DFT results

With r²SCAN, we obtain for Sb-site O in Al8SbAs7 in F-43m, No. 216 (atomically ordered alloy) (remark: this charge state isn't settled) a d_NN(O–Al) at q = 0 of 1.90 Å, a distance of the O atom from the lattice site, charge 0 of 0.66 Å, a d_NN(O–Al) at q = -1 of 1.85 Å and a distance of the O atom from the lattice site, charge -1 of 0.85 Å.